Task: estimate the r2SCAN result for rock-salt TiN.
Answer: harmonic volumetric heat capacity at 298 K (r2SCAN) 3.21 MJ/(m³·K)